DFT results

compound & space group & theory & result \\
\hline
IrKCl6 & C2/c & r²SCAN+rVV10 & valence-band separation E_v1 − E_v2 within the VBM spin channel 0.04 eV \\
Ga3Au3Pd & C2/m & r2SCAN meta-GGA & energy width ΔE of the hyperbolic window 0.00 eV; average imaginary part of the interband relative permittivity (800–2500 nm) 51 \\
Zn2Ni2Ge & P-3m1 & r2SCAN meta-GGA & E_form -0.22 eV per atom \\
RuMgSc2 & P4/mmm & r2SCAN meta-GGA & energy width ΔE of the hyperbolic window 0.00 eV; average imaginary part of the interband relative permittivity (800–2500 nm) 38 \\
Sr8CuIn2 & C2/m & r2SCAN meta-GGA & G 10.9 GPa; modulus of elasticity 27.4 GPa; ν 0.25; ρ_calc 3.75 g cm⁻³; incompressibility K 18.0 GPa; A_U 0.91 \\
Al3PdBa2 & P63/mmc & r2SCAN meta-GGA & E_form -0.41 eV per atom \\
La2Ni3AgGa4 & P-4m2 & r2SCAN meta-GGA & main component V_zz of the EFG tensor at La 5.45 ×10²¹ V/m²; quadrupole asymmetry parameter for lanthanum 0.12; La quadrupolar coupling constant C_Q (absolute value) 27.2 MHz; highest nuclear quadrupole resonance frequency of lanthanum 5.81 MHz; main component V_zz of the EFG tensor at Ag 4.21 ×10²¹ V/m²; quadrupole asymmetry parameter for silver 0.00 \\
Al4Ir2Mn & R-3m & r2SCAN meta-GGA & bulk elastic modulus 168 GPa \\
HgSrKI5 & C2/c & r²SCAN+rVV10 & main component V_zz of the EFG tensor at K 1.45 ×10²¹ V/m²; quadrupole asymmetry parameter for potassium 0.25; K quadrupolar coupling constant C_Q (absolute value) 2.11 MHz; highest nuclear quadrupole resonance frequency of potassium 1.07 MHz; main component V_zz of the EFG tensor at Sr -4.14 ×10²¹ V/m²; quadrupole asymmetry parameter for strontium 0.26 \\
ordered RuSn0.5Si0.5 & P4/mmm & r2SCAN meta-GGA & bare Drude plasma energy 5.27 eV; lowest of the three principal unscreened plasma energies 4.45 eV; energy of the lowest plasmon mode 20.68 eV; fraction of incident sunlight absorbed by an opaque specimen 45 %; light transmittance τ_v of a 10 nm layer 23 %; energy width ΔE of the hyperbolic window 0.00 eV \\
Sc3PtGa3 & C2/m & r2SCAN meta-GGA & optical absorption per unit volume of a small spherical particle in water between 400 and 700 nm 20 μm²/μm³; optical absorption per unit volume of a small spherical particle in water between 700 and 1350 nm 5.7 μm²/μm³ \\
La3Te4Br & Pnma & r²SCAN+rVV10 & energy offset between the first and second valence bands 0.05 eV \\
GdDyH2I4 & P-6m2 & r²SCAN+rVV10 & nearest-neighbour Dy–H distance 2.31 Å; nearest-neighbour Gd–H distance 2.31 Å; nearest-neighbour Dy–I distance 3.12 Å; nearest-neighbour Gd–I distance 3.14 Å \\
Zn2Eu3Sb3O14 & R-3m & r2SCAN meta-GGA & E_hull 0.0 meV atom⁻¹; cohesive energy of the solid 4.81 eV per atom; ρ_calc 7.12 g cm⁻³; formation energy with SOC -2.224 eV per atom \\
Sr4SbAsI2 & P2/m & r²SCAN+rVV10 & As quadrupolar coupling constant C_Q (absolute value) 28.8 MHz; highest nuclear quadrupole resonance frequency of arsenic 15.1 MHz \\
SrC8 & P6/mmm & r2SCAN meta-GGA & average net Bader charge per Sr atom 1.40 e; average net Bader charge per C atom -0.17 e \\
BaLaIn & P4/nmm & r2SCAN meta-GGA & 5p orbital population per Ba atom (occupied states) 5.9; occupied Ba 5p band centre relative to E_F -14.50 eV; 5d orbital population per La atom (occupied states) 2.2; occupied La 5d band centre relative to E_F -1.32 eV; 4f orbital population per La atom (occupied states) 0.1; occupied La 4f band centre relative to E_F -0.69 eV \\
CrAgRb2Cl6 & P-3m1 & r²SCAN+U+rVV10 shifted to the HSE06 gap & E_onset (direct absorption, α = 1/μm) 3.23 eV; calculated absorption threshold measured from the band-gap energy 0.10 eV; E_onset (direct absorption, α = 10/μm) 4.54 eV; absorption coefficient at 589 nm from direct transitions 0.00 per μm; η_max of an ideal 0.5 μm thick solar cell (direct transitions only) 2.0 % \\
U2CeK3Te6 & C2/m & HSE06 hybrid DFT & calculated VBM–CBM gap 1.33 eV \\
Co2CaC2 & I4/mmm & r2SCAN meta-GGA & bulk elastic modulus 152 GPa \\
AuAg2Mg3Sc2 & P-4m2 & r2SCAN meta-GGA & optical absorption per unit volume of a small spherical particle in water between 400 and 700 nm 26 μm²/μm³; optical absorption per unit volume of a small spherical particle in water between 700 and 1350 nm 6.6 μm²/μm³ \\
Au6NiBa2Ge & R-3m & r2SCAN meta-GGA & imaginary dielectric function ε_2 (interband only) at 3 eV 10; imaginary dielectric function ε_2 (interband only) at 5 eV 5.8 \\
VTaO4 & C2/m & r²SCAN+U & bandgap pressure coefficient α_P -10.9 meV/GPa; calculated band gap volume deformation potential 2.04 eV; calculated direct band gap deformation potential ∂E_g,dir/∂ln V 1.89 eV; slope of ln(magnetic moment) vs. ln(volume) 0.19; incompressibility K 188 GPa \\
Ir2CoMo & Cmcm & r2SCAN meta-GGA & g(E_F) 0.52 per eV per atom \\
AgPt2Se4 & Fd-3m & r2SCAN meta-GGA & ⟨V_Bader⟩(Ag) 24.3 Å3; ⟨V_Bader⟩(Pt) 18.5 Å3; ⟨V_Bader⟩(Se) 23.7 Å3 \\
CuGdO3 & R-3c & r2SCAN meta-GGA & magnetic transition temperature (MFA) 966 K; Curie-Weiss temperature θ_CW -27 K; magnon energy bandwidth 527 meV \\
Y5Ca & P-62m & r2SCAN meta-GGA & E_form 0.04 eV per atom \\
TiLaOSe2 & C2/m & r2SCAN meta-GGA & O quadrupolar coupling constant C_Q (absolute value) 0.310 MHz; highest nuclear quadrupole resonance frequency of oxygen 0.086 MHz \\
C16H12NiO12 & P-1 & r²SCAN+rVV10 & net spin moment 0.05 μ_B/atom \\
Mn2RbCl5 & Cmcm & r²SCAN+U+rVV10 & valence-band separation E_v1 − E_v2 within the VBM spin channel 0.00 eV \\
ScGdO3 & P63/mmc & r2SCAN meta-GGA & net spin moment 0.00 μ_B/atom \\
Zn2LaPN4 & I-42m & r2SCAN meta-GGA & conduction-band effective mass parallel to the ab plane 0.34 m0; c-axis electron effective mass 0.38 m0 \\